r²SCAN on r²SCAN+rVV10 geometries predicts that a free-standing (001) slab of polar orthorhombic (Pca21) Hf0.5Zr0.5O2 with 6 cation layers (polar axis c, Hf and Zr in alternate planes, 1×2 cell, with 2 × (OH⁻ added on the positive face and H⁺ added on the negative face), doped with 2 La for Hf and 1 O vacancy per 53 Å² cell, dopants in the middle layers) (remark: not checked against measurements; includes a rearrangement of a face) has a reaction energy for La doping that consumes hexagonal La2O3 and yields monoclinic HfO2 of 0.144 eV per La.
r²SCAN on r²SCAN+rVV10 geometries predicts that a free-standing (010) film of 6 cation layers cut from polar orthorhombic (Pca21) ZrO2 (polar axis c, 2×1 cell, bare, doped with 2 La for Zr and 1 O vacancy per 54 Å² cell, dopants in the second cation layer) (remark: not checked against measurements) has a reaction energy for La doping that consumes hexagonal La2O3 and yields monoclinic ZrO2 of -0.030 eV per La and a change in the vacuum level difference across the slab relative to the undoped slab (surface closer to the dopants minus surface farther away) of -0.66 eV.
LDA on r²SCAN+rVV10 geometries predicts that a free-standing (111) slab of polar orthorhombic (Pca21) HfO2 with 6 cation layers (polar axis c, with 1 × (OH⁻ added on the positive face and H⁺ added on the negative face), doped with 2 La for Hf and 1 O vacancy per 45 Å² cell, dopants in the middle layers) (remark: not checked against measurements) has a reaction energy for La doping that consumes hexagonal La2O3 and yields monoclinic HfO2 of 0.273 eV per La.
LDA on r²SCAN+rVV10 geometries predicts that a freestanding anatase (I41/amd) TiO2 (101) slab with 6 cation layers (2×1 cell, bare, doped with 2 La for Ti and 1 O vacancy per 39 Å² cell, dopants in the outermost cation layer) (remark: not checked against measurements) has a solution energy (taking up hexagonal La2O3 and giving off rutile TiO2) of 0.368 eV per La and a change in the vacuum level difference across the slab relative to the undoped slab (surface closer to the dopants minus surface farther away) of -1.05 eV.